Within r²SCAN, LuBS$_{3}$ (space group C2/m) (lattice parameters set to LaBS$_{3}$ values) is found to have a ⟨d$_{NN}$⟩ of 2.077 Å and a mean Lu-site bond distance (CN = 8) of 2.985 Å.

LiIBr₂ (space group P6₃/mmc) (+2% uniaxial strain along [1-100], other dimensions held) was studied in r²SCAN, where its ⟨d$_{NN}$⟩ equals 2.746 Å, its minimum first-shell coordination distance d$_{min}$ of Br equals 2.729 Å and its largest Br–ligand distance in the first coordination shell equals 2.834 Å.

Within r²SCAN, Rh3Al5 (space group P4mm) (on the lattice of Ag3Al5) is found to have a ⟨d$_{NN}$⟩ of 2.633 Å and a mean Rh-site bond distance (CN = 12) of 2.746 Å.

Within r²SCAN, Zr$_{2}$TaSiC$_{4}$ (space group P3m1) ((11-20) in-plane biaxial strain of +3%, no out-of-plane cell relaxation) is found to have a ⟨d$_{NN}$⟩ of 2.077 Å, a minimum first-shell coordination distance d$_{min}$ of C of 2.001 Å and a largest C–ligand distance in the first coordination shell of 2.254 Å.

Cd$_{3}$Zn$_{3}$S$_{2}$Te$_{4}$ (space group P3m1) ([1-100]–[0001] shear strain: +2.25%) was studied in HSE, where its ⟨d$_{NN}$⟩ equals 2.589 Å, its minimum first-shell coordination distance d$_{min}$ of Cd equals 2.532 Å and its largest Cd–ligand distance in the first coordination shell equals 2.840 Å.

Within r²SCAN, In5AlP4As2 (space group P3m1) (on the lattice of Ga5AlP4As2) is found to have a ⟨d$_{NN}$⟩ of 2.298 Å and a mean In-site bond distance (CN = 4) of 2.470 Å.

Within r²SCAN, zinc-blende ZnS (space group F-43m) (uniaxial ε_[001] = -3%, ε$_{⊥}$ = 0) is found to have a ⟨d$_{NN}$⟩ of 2.309 Å, a minimum first-shell coordination distance d$_{min}$ of Zn of 2.309 Å and a largest Zn–ligand distance in the first coordination shell of 2.309 Å.

Within r²SCAN, Y$_{6}$In$_{3}$PN$_{2}$ (space group C2/m) (lattice parameters set to Sc$_{6}$In$_{3}$PN$_{2}$ values) is found to have a ⟨d$_{NN}$⟩ of 2.515 Å and a mean Y-site bond distance (CN = 3) of 2.405 Å.

Cr$_{2}$CP$_{2}$ (space group C2/m) (lattice parameters set to V$_{2}$CP$_{2}$ values) was studied in rVV10, where its ⟨d$_{NN}$⟩ equals 2.205 Å and its mean Cr-site bond distance (CN = 3) equals 2.042 Å.

Within r²SCAN, VW$_{3}$ (space group Immm) (lattice parameters set to TaW$_{3}$ values) is found to have a ⟨d$_{NN}$⟩ of 2.766 Å and a mean V-site bond distance (CN = 8) of 2.769 Å.

Within HSE06+D3, GaSBr (space group C2/m) (lattice parameters set to AlSBr values) is found to have a ⟨d$_{NN}$⟩ of 2.287 Å and a mean Ga-site bond distance (CN = 4) of 2.316 Å.

Within r²SCAN, CaPdAlSi$_{2}$ (space group I-4m2) ((100) in-plane biaxial strain of +3.6%, no out-of-plane cell relaxation) is found to have a ⟨d$_{NN}$⟩ of 2.629 Å, a minimum first-shell coordination distance d$_{min}$ of Ca of 3.176 Å and a largest Ca–ligand distance in the first coordination shell of 3.463 Å.

hafnium monosilicide (HfSi) (space group Cmcm) (lattice parameters set to TiSi values) was studied in r²SCAN, where its ⟨d$_{NN}$⟩ equals 2.444 Å and its mean Hf-site bond distance (CN = 7) equals 2.633 Å.

MgInGaO$_{4}$ (space group R3m) ((0001) in-plane biaxial strain of -3%, no out-of-plane cell relaxation) was studied in r²SCAN, where its ⟨d$_{NN}$⟩ equals 1.944 Å, its minimum first-shell coordination distance d$_{min}$ of O equals 1.873 Å and its largest O–ligand distance in the first coordination shell equals 2.149 Å.

Within r²SCAN, β-beryllia ((100) in-plane biaxial strain of +2.4%, no out-of-plane cell relaxation) is found to have a ⟨d$_{NN}$⟩ of 1.645 Å, a minimum first-shell coordination distance d$_{min}$ of O of 1.645 Å and a largest O–ligand distance in the first coordination shell of 1.707 Å.

Within r²SCAN, In$_{2}$Al$_{3}$As$_{5}$ (space group I-4m2) (lattice parameters set to Ga$_{2}$Al$_{3}$As$_{5}$ values) is found to have a ⟨d$_{NN}$⟩ of 2.441 Å and a mean In-site bond distance (CN = 4) of 2.540 Å.

Within r²SCAN, TaVGe (space group Fmmm) (lattice parameters set to TaNbGe values) (remark: doubtful: two programs disagree under PBEsol) is found to have a ⟨d$_{NN}$⟩ of 2.587 Å.

Within r2SCAN+D3(BJ), Ge$_{2}$SSe$_{3}$ (space group Pm) (lattice parameters set to Hf$_{2}$SSe$_{3}$ values) is found to have a ⟨d$_{NN}$⟩ of 2.540 Å and a mean Ge-site bond distance (CN = 6) of 2.578 Å.

Na$_{3}$In$_{2}$GaO$_{6}$ (space group P-31m) (uniaxial ε_[0001] = +2%, ε$_{⊥}$ = 0) was studied in r²SCAN, where its ⟨d$_{NN}$⟩ equals 2.188 Å, its minimum first-shell coordination distance d$_{min}$ of In equals 2.193 Å and its largest In–ligand distance in the first coordination shell equals 2.193 Å.

Within r²SCAN, Al$_{2}$B$_{2}$P$_{3}$As (space group P3m1) ([0001]–[11-20] shear strain: +4.5%) is found to have a ⟨d$_{NN}$⟩ of 2.123 Å, a minimum first-shell coordination distance d$_{min}$ of B of 1.986 Å and a largest B–ligand distance in the first coordination shell of 2.160 Å.

Within r²SCAN, Heusler TiCu$_{2}$Al (uniaxial ε_[110] = +3%, ε$_{⊥}$ = 0) is found to have a ⟨d$_{NN}$⟩ of 2.586 Å, a minimum first-shell coordination distance d$_{min}$ of Cu of 2.582 Å and a largest Cu–ligand distance in the first coordination shell of 2.649 Å.

Within r²SCAN, Nb$_{6}$SbAl (space group Pm-3) (lattice parameters set to Nb$_{6}$WAl values) is found to have a ⟨d$_{NN}$⟩ of 2.619 Å and a mean Sb-site bond distance (CN = 12) of 2.921 Å.

Within r²SCAN, TaNbCo$_{4}$Al$_{6}$ (space group I4/mmm) ((100) in-plane biaxial strain of +1%, no out-of-plane cell relaxation) is found to have a ⟨d$_{NN}$⟩ of 2.519 Å, a minimum first-shell coordination distance d$_{min}$ of Co of 2.450 Å and a largest Co–ligand distance in the first coordination shell of 2.482 Å.

ZrRuZnIn (space group F-43m) (on the lattice of ZrCoZnIn) was studied in r²SCAN, where its ⟨d$_{NN}$⟩ equals 2.757 Å and its mean Ru-site bond distance (CN = 8) equals 2.757 Å.